Computed values

Crystal  Symmetry  Case  Method  Result
Mg$_{3}$Pt$_{2}$Au  P4/mmm  +1.5% biaxial strain in the (110) plane  r2SCAN-L  DOS within ~0.2 eV of E$_{F}$ 0.257 states/eV per atom; strain energy E$_{s}$ 3.485 meV per atom; average in-plane stress (σ$_{xx}$ + σ$_{yy}$)/2 (tensile > 0) 2.373 GPa
ScW$_{5}$  Cmmm  -  revTPSS  DOS within ~0.2 eV of E$_{F}$ 0.642 states/eV per atom
ZnIr2Ga  Fm-3m  -  r²SCAN  DOS within ~0.2 eV of E$_{F}$ 0.217 states/eV per atom; average v$_{F}$ 10.79 10⁵ m/s
SrCr$_{2}$C$_{2}$  I4/mmm  -1% biaxial strain in the (001) plane  r²SCAN  DOS within ~0.2 eV of E$_{F}$ 0.528 states/eV per atom; spin polarisation near the Fermi level 29.32 %; highest spin moment of any atom 1.740 μB; strain energy E$_{s}$ 1.073 meV per atom; average in-plane stress (σ$_{xx}$ + σ$_{yy}$)/2 (tensile > 0) -0.913 GPa
LuIrSi$_{3}$  I4mm  -  HSE  DOS within ~0.2 eV of E$_{F}$ 0.193 states/eV per atom
ZrTaGaC  P$\bar{3}$m1  -  rev-vdW-DF2  DOS within ~0.2 eV of E$_{F}$ 0.297 states/eV per atom
PrAgO  P4/nmm  -  PBEsol+U  DOS within ~0.2 eV of E$_{F}$ 0.166 states/eV per atom; spin polarisation near the Fermi level -21.02 %; highest spin moment of any atom 1.909 μB
cubic rhenium trioxide  Pm$\bar{3}$m  +0.5% uniaxial strain along [111]  HSE  DOS within ~0.2 eV of E$_{F}$ 0.173 states/eV per atom; average v$_{F}$ 10.85 10⁵ m/s
NbZn$_{2}$  P6/mmm  -  GGA-PBEsol  DOS within ~0.2 eV of E$_{F}$ 0.373 states/eV per atom; average v$_{F}$ 3.772 10⁵ m/s; isotropic shear modulus μ (Hill approximation) 98.85 GPa; isotropic Young's modulus in the Voigt–Reuss–Hill (VRH) scheme 243.4 GPa; elastic tensor component C$_{11}$ 280.0 GPa; elastic tensor component C$_{12}$ 85.40 GPa
BaMgPd$_{2}$  R$\bar{3}$m  -  r2SCAN+rVV10+SOC  DOS within ~0.2 eV of E$_{F}$ 0.399 states/eV per atom; average v$_{F}$ 5.447 10⁵ m/s
CuSnSb  P3m1  -  WC  DOS within ~0.2 eV of E$_{F}$ 0.417 states/eV per atom; average v$_{F}$ 10.38 10⁵ m/s
Ni$_{3}$In  Pm$\bar{3}$m  -  HSE  DOS within ~0.2 eV of E$_{F}$ 0.323 states/eV per atom; spin polarisation near the Fermi level -3.33 %; highest spin moment of any atom 0.570 μB
La$_{3}$FeBi  R3m  +2% biaxial strain in the (0001) plane  r²SCAN  DOS within ~0.2 eV of E$_{F}$ 0.812 states/eV per atom; strain energy E$_{s}$ 7.772 meV per atom; average in-plane stress (σ$_{xx}$ + σ$_{yy}$)/2 (tensile > 0) 2.069 GPa
La2CoSn  R3m  -1.6% biaxial strain in the (11-20) plane  GGA-PBEsol  DOS within ~0.2 eV of E$_{F}$ 0.881 states/eV per atom; average v$_{F}$ 2.475 10⁵ m/s; strain energy E$_{s}$ 3.010 meV per atom; average in-plane stress (σ$_{xx}$ + σ$_{yy}$)/2 (tensile > 0) -1.286 GPa
FeGa  Pm$\bar{3}$m  on the lattice of FeAl  HSE  DOS within ~0.2 eV of E$_{F}$ 0.581 states/eV per atom; spin polarisation near the Fermi level -72.33 %; highest spin moment of any atom 2.659 μB
Ta$_{2}$Ge  I4/mcm  on the lattice of Hf2Ge  HSE  DOS within ~0.2 eV of E$_{F}$ 0.473 states/eV per atom